First-principles data

We ran PBE0-D3(BJ)//ωB97X-D3(BJ) on the electron-attachment-induced fragmentation of vapor-phase FeOBr2 into FeOBr⁻ and neutral Br (remark: not checked against measurements) and found that its thermochemical reaction threshold ΔE(0 K) is -0.79 eV.
When an O atom (neighbours In at 2.06 Å (which has 5 O), In at 2.09 Å (5 O), In at 2.11 Å (5 O)) in amorphous In-Ga-Zn oxide (In:Ga:Zn = 4:1:1) (defect-free, quenched sample 1, 1 eV broadening, energy scale calibrated to ZnO's measured peak) is calculated with LAK with a full core hole on r2SCAN geometries (remark: such values missed their lab check; a learned potential made the glass), the O K-edge absorption onset at a cross section of 0.25 Mb is 531.00 eV, the absorption-weighted mean photon energy ⟨E⟩ at the O K edge from 528 to 548 eV is 538.22 eV, the photon energy of the 1st of 2 absorption maxima at the oxygen K edge is 532.9 eV and the photon energy of O K-edge absorption peak 2 of 2 is 538.1 eV.
When a surface Hf atom (bonded to 6 O, and to Cl of the adsorbate; 1.6 Å below the adsorbate-free surface's top heavy atom; one of 2 alike) beside intact adsorbed AlCl3 on hydroxylated monoclinic HfO2(-111), with 2.3 terminal OH and 2.3 bridging OH per nm² (coverage 0.76 per nm²) is calculated with PBEsol ΔSCF on r2SCAN+rVV10 geometries (remark: its lab check passed, but had no case like this; less sure for a transition metal in a compound), the ΔE_B(Hf 4f7/2) relative to the substrate line is 0.20 eV.
When H at the (11-21)[1-100] symmetric tilt boundary in hexagonal close-packed Ru (interstitial, 1.19 solute atoms per nm²) is calculated with r2SCAN + Landauer transport (remark: this method missed its lab check on pure metals' clean boundaries; the solute hardly binds there; the solute's site lies off the boundary plane; may not be converged), the impurity-induced excess boundary resistance (resistance × area) is 0.011 fΩ m², the resistance-area product is 0.407 fΩ m², the mean probability of electron backscattering at the interface is 38.9 % and the Landauer G/A is 0.9565 ×10¹⁵ S/m².
We ran transition-state theory on optB88-vdW//r2SCAN+rVV10 on the reaction O-H* + MoOCl4 → O-MoOCl3* + HCl at a full inhibitor layer of acetylacetone (enol) (bound by Hacac + OH* → C5H7O2* + H2O; 3.6 per nm²) on amorphous Al2O3 surface bearing 7.2 OH groups per nm² (1.11 nm² cell, gas at 10 Pa) (remark: not checked against measurements; from a constrained structure, not a true saddle; one patch of a glass that a learned potential made; the slab has a lower form; with estimated vibrations) and found that its log10 γ (γ = reaction probability per collision) at 400 °C is -12.2.
We ran a mean-field microkinetic model on optB88-vdW//rev-vdW-DF2 (worse than guessing on published processes) on thermal ALD of Mo on Mo(110) using MoBr4 and Si2H6 (doses: 10 Pa for 2 s then 100 Pa for 10 s, with 5 s purges) (remark: this model missed its lab check; self-limited growth, with solid Mo5Si3 favoured) and found that its net number of Mo atoms deposited per unit area per cycle at 200 °C is 3.2 atoms/nm².
When dicarbonyl(methylcyclopentadienyl)(nitrosyl)molybdenum adsorbed on amorphous Si3N4 with 4.3×10¹⁴ cm⁻² NH2 and 4.3×10¹⁴ cm⁻² NH (1.16 nm² cell, gas at 10 Pa) is calculated with transition-state theory on ωB97M-V//r2SCAN+rVV10 (remark: not checked against measurements; one patch of a glass that a learned potential made; the slab has a lower form), the log10 of the equilibrium site occupancy (fraction of sites) by the intact molecule at 250 °C, neglecting reactions is -5.6.
We ran HSE06 on r2SCAN geometries on an O atom (of a hydroxyl; neighbours Zn at 2.10 Å (which has 4 O), In at 2.16 Å (6 O), In at 2.25 Å (6 O); H at 0.989 Å; 0.99 Å from the defect) at interstitial H (charge +1; as a hydroxyl; nearest metals Zn at 2.4 Å, Zn at 2.5 Å, Ga at 2.6 Å, In at 2.7 Å and In at 2.8 Å) in amorphous In-Ga-Zn-O (In:Ga:Zn = 4:2:3) (remark: such values missed their lab check; a learned potential made the glass) and found that its ¹⁷O C_Q is -4.58 MHz and its quadrupolar asymmetry parameter η_Q is 0.39.
When a Zn atom (bonded to 4 O; 3.84 Å from the defect) at an O vacancy (charge 0; the missing O was bonded to 3 Ga; nearest metals Ga at 1.7 Å, Ga at 1.9 Å, Ga at 2.4 Å, Ga at 2.8 Å and Zn at 3.3 Å) in InGaZnO4 (amorphous, quench rate = 3 K/ps) is calculated with HSE06 on r2SCAN geometries (remark: such values missed their lab check; a learned potential made the glass), the zinc-67 quadrupolar coupling C_Q is -14.8 MHz.
We ran r2SCAN on self-trapped holes (a peroxide at charge +2) in amorphous In-Ga-Zn oxide (In:Ga:Zn = 3:2:1) (on atoms within a few Å of an O site at the top of the valence band, originally bonded to Zn at 1.90 Å, In at 2.08 Å, In at 2.10 Å, Fermi level at the conduction band minimum, against the perfect film) (remark: a learned potential made the glass; not checked against measurements, and a related check on crystals missed; a single hole may be bound too weakly; one site in one model) and found that its ΔE_f (charge +1) is 1.31 eV.
When ZrO2:Sb (Pca2₁, 6.25% cation-site substitution, 1.56% of O sites vacant for charge balance) (stress-free, one quasi-random Zr30Sb2O63 cell, uniform polarization reversal through the tetragonal structure) is calculated with HSE06 on r2SCAN+rVV10 geometries, the calculated band gap E_g (at the transition state) is 3.55 eV.
When Ir(MeCp)(cod) adsorbed on Ir(211) precovered with 7.7 O per nm² (1.82 nm² cell, cod: 1,5-cyclooctadiene) is calculated with r2SCAN+rVV10//rev-vdW-DF2 (remark: the same calculation in rev-vdW-DF2 missed its lab check on clean surfaces; an adsorbed state may be short-lived; it binds differently on the clean surface), the shift in adsorption energy vs. the clean surface (positive if weaker) is 2.31 eV.
When a layer of I adatoms on NiSi(010) with Ni/Si termination (lattice constants b < a < c) (1.16 nm² cell) is calculated with rev-vdW-DF2 (remark: not checked against measurements), the adlayer formation energy per adsorbate at 6.1/nm², with gas-phase I2 as the reference state is -1.52 eV, the adlayer formation energy per adsorbate at 6.9/nm², with gas-phase I2 as the reference state is -1.41 eV and the adlayer formation energy per adsorbate at 7.8/nm², with gas-phase I2 as the reference state is -1.30 eV.
When a surface Rh atom (bonded to 9 Rh, and to N and Ta of the adsorbate; 0.3 Å above the adsorbate-free surface's top heavy atom) beside intact adsorbed Ta(NMe2)5 on bare Rh(111) (coverage 1.01 per nm²) is calculated with r2SCAN ΔSCF on r2SCAN+rVV10 geometries (remark: its lab check passed, but had no case like this; at best metastable, as a reacted form is lower), the rhodium 3d5/2 electron binding energy below the Fermi level after calibration against a single experimental peak is 307.25 eV, the ΔE_B(Rh 3d5/2) relative to the substrate line is 0.03 eV, the Rh 3d5/2 initial-state shift vs. the substrate line is -0.19 eV and the final-state (screening) contribution to the Rh 3d5/2 binding energy shift from the substrate line is 0.22 eV.
We ran HSE06 on Ti-site Sb (Sb_{Ti}) in tetragonal perovskite barium metatitanate (remark: the perfect host is probably unstable at 0 K; a charge may not be stable; the host's gap is unsure; this method missed its lab check) and found that its donor level (+/0) above E_v is 3.14 eV, its donor level (+/0) below E_c is 0.23 eV, its acceptor level (0/-) above E_v is 3.28 eV and its acceptor level (0/-) below E_c is 0.09 eV.
We ran r2SCAN on an O atom (bonded to 1 Ga and 3 Zn; 2.92 Å from the defect) at an O vacancy holding two H (charge 0; as two H on metals; the missing O was bonded to 2 Ga and 1 Zn; nearest metals Ga at 1.8 Å, Zn at 2.0 Å, Zn at 2.5 Å, Zn at 2.6 Å and Zn at 3.5 Å) in amorphous Ga-Zn-O with Ga:Zn = 1:2 (remark: such values missed their lab check; a learned potential made the glass; includes a lasting rearrangement of the glass) and found that its ¹⁷O C_Q is -2.53 MHz and its quadrupolar asymmetry parameter η_Q is 0.64.
When wurtzite-type Al0.67Sc0.33N containing 4.17 at.% substitutional phosphorus on an anion basis (stress-free, one quasi-random Al32Sc16P2N46 cell) is calculated with r2SCAN (remark: not checked against measurements), the lattice parameter a is 3.291 Å and the c-axis lattice constant is 5.070 Å.
We ran ωB97X-D3(BJ) on the gas-phase abstraction Ir(MeCp)(chd) + CH3 → Ir(cyclo[C(CH2)CHCHCHCH])(chd) + CH4 (chd: 1,3-cyclohexadiene) and found that its distance between the C and H atoms of the reacting bond in the first reactant is 1.10 Å, its Mayer bond order of the reacting C-H bond in the first reactant is 0.96, its Hirshfeld charge of Ir in the first reactant is 0.15 e and its first-reactant Hirshfeld net charge on the reacting C is -0.11 e.
We ran r2SCAN on an O atom (bonded to 2 Ga and 1 Zn at 1.85 to 1.92 Å) (the 3rd highest in coupling of 3 such) in amorphous In-Ga-Zn oxide (In:Ga:Zn = 1:3:2) (defect-free, quenched sample 7) (remark: such values missed their lab check; a learned potential made the glass) and found that its ¹⁷O C_Q is 3.91 MHz and its quadrupolar asymmetry parameter η_Q is 0.06.
When N2 on the pristine trigonal α-quartz SiO2 (0001) surface closed by siloxane bridges (coverage 0.70 per nm², intact) is calculated with RPBE-D3//r2SCAN+rVV10 (remark: not checked against measurements), the adsorption energy, negative when adsorption is favourable is -0.13 eV.
We ran detailed balance with unit sticking on r2SCAN+rVV10//rev-vdW-DF2 on Al(C2H5)2F adsorbed on CoAl(110) exposing both Al and Co atoms (remark: the same calculation in rev-vdW-DF2 missed its lab check on binding energies; some starts fell apart, so it may be short-lived; the slab's lower magnetic state isn't used) and found that its log10 of the rate constant for desorption in s⁻¹ at 200 °C is -2.8, its log10 of the rate constant for desorption in s⁻¹ at 300 °C is 1.0 and its log10 of the rate constant for desorption in s⁻¹ at 400 °C is 3.6.
When solid Ru(C18H30)(cod) (C18H30 has SMILES CCc1c(CC)c(CC)c(CC)c(CC)c1CC) (molecular crystal, space group P-1, 2 formula units per primitive cell) is calculated with r2SCAN-D4//rev-vdW-DF2 (remark: the same calculation in rev-vdW-DF2 missed its lab check on differences between like compounds), the ΔE_sub (static, no vibrations) is 128.9 kJ/mol, the molar enthalpy of sublimation at T = 298 K, taken as the electronic sublimation energy minus 2RT is 123.9 kJ/mol and the D4 vdW part of the vibrationless sublimation energy is 93.5 kJ/mol.
When an Au substitutional complexed with a C substitutional (Au_{Si}–C_{Si}) in elemental silicon-I (charge +1) is calculated with r2SCAN (remark: such values missed their lab check; one k-point can split like atoms by about 0.3 eV; the frozen core may make Si's shifts 10 to 20% too large), the initial-state Si 2p BE shift vs. pristine bulk (one atom at 4.5 Å from the defect center, lower-valued of 2 distinct environments there) is -0.02 eV and the silicon 2p initial-state chemical shift in binding energy, referenced to the perfect lattice and averaged over the 2 atoms in the higher-valued of 2 distinct sets lying 4.5 Å from the centre of the defect is 0.06 eV.
We ran RPBE//rev-vdW-DF2 on SiCl3OCH(CH3)2 adsorbed on the Si-terminated C54 TiSi2(111) surface (remark: the same calculation in rev-vdW-DF2 missed its lab check) and found that its surface binding energy of the adsorbate, E_b (negative if bound) is 0.30 eV and its formation energy w.r.t. CH4(g), H2O(g), SiH4(g), HCl(g) and H2(g) is 0.06 eV.
We ran HSE06 on P-for-S substitution in suspended single-layer penta-PdS2 (remark: such sites, shapes and spins missed their lab check) and found that its μ_spin, net, at charge +1 is 0.0 μB, its d_NN(P–S), q = +1 is 1.98 Å, its Bader charge of the P atom in charge state +1 is 0.84 e, its μ_spin, net, at charge 0 is 1 μB, its d_NN(P–S), q = 0 is 2.07 Å and its Bader charge of the P atom in charge state 0 is 0.52 e.
When a free-standing 0.46 nm thick (111) film of Mo3Si (Pm-3n) (7 atomic layers, both faces Si-terminated, 300 K, current along [10-1]) is calculated with RPBE on rescaled r2SCAN geometries (remark: not checked against measurements), the width-normalised ballistic conductance for a chemical potential shift of -0.2 eV is 1.28 G₀/nm, the width-normalised ballistic conductance for a chemical potential shift of -0.1 eV is 1.85 G₀/nm, the width-normalised ballistic conductance for a chemical potential shift of +0.1 eV is 2.48 G₀/nm and the width-normalised ballistic conductance for a chemical potential shift of +0.2 eV is 1.77 G₀/nm.
When the reaction Fe* + 2 Cl* + 2 PMe3(g) → Fe vacancy + FeCl2(PMe3)2(g) at a top Fe atom (originally bonded to 5 Cl) on FeCl2(10-14) surface (1.50 nm² cell) is calculated with rev-vdW-DF2//r2SCAN+rVV10 (remark: not checked against measurements; includes a rearrangement of the surface; its electronic state is in doubt; the vacancy's form may be peculiar to r2SCAN+rVV10), the net reaction energy per atom removed is -1.09 eV.
When the reaction Ta((CH3)3CN)(N(CH3)2)3* → Ta(CH3C(CH2)(CH3)N)(N(CH3)2)3* + H* on Al-terminated Al3Ta(110) is calculated with RPBE//rev-vdW-DF2, the energy of the activated complex relative to the reactant in the gas phase is 1.82 eV.
When antipolar orthorhombic (Pbca) HfO2 with Sn on 3.12% of cation sites and uncompensated O vacancies on 3.12% of O sites (stress-free, one quasi-random Hf31SnO62 cell) is calculated with LDA (remark: not checked against measurements), the short lattice constant of the pseudocubic cell is 4.942 Å, the b_pc (a_pc ≤ b_pc ≤ c_pc) is 5.009 Å and the long-axis lattice parameter of the pseudocubic cell is 5.178 Å.
When oxygen vacancy near the Al2O3/Al0.25Ga0.75N(0001) interface (3.0 Å into the amorphous Al2O3 from interface 1, the Ga face, (0001), of Al0.25Ga0.75N against Al2O3, at a site bonded to 4 Al, Fermi level at the VBM of Al0.25Ga0.75N, against O2 molecules) is calculated with r2SCAN (remark: one site in one model; a lower structure may be missing; not checked against measurements), the ΔE_f, charge state +2 is 1.50 eV.
When the reaction Si-N + CH3OH → Si-OCH3 + H-N of one molecule with one Si-N bond in a-SiN:H with 20 at.% H (Si44N62H26 model) (at one 1.76 Å bond picked as typical, with the attacked Si bonded to 4 N, and the leaving N to 1 H and 2 Si at angles of 103° and 121° to the bond, at the transition state) is calculated with r2SCAN+rVV10 (remark: the glass is a bond-switching model; the attacked bond doesn't fully break), the imaginary frequency (rest of the glass fixed) is 668 cm^-1, the Si–N distance (attacked atom to leaving atom) is 1.87 Å, the Si(attacked)–O(molecule) distance is 2.23 Å, the d(O_molecule–H_transferred) is 1.27 Å and the N(leaving)–H(transferred) distance is 1.17 Å.
We ran ωB97M-V//ωB97X-D3(BJ) on the dissociative (e,2e) reaction of gas-phase AsHF leading to neutral AsH and the F⁺ ion (remark: not checked against measurements) and found that its thermochemical reaction threshold ΔE(0 K) is 21.67 eV.